Calculated properties

compound; case; method; remark; dopant or impurity segregation energy, bulk Ru substitutional site as zero (negative if trapped) [eV]
Pt at the (10-12)[1-210] symmetric tilt grain boundary in hcp Ru; substituting on the most compressed Ru site, one solute atom per 0.69 nm²; r2SCAN; this method missed its lab check; 0.10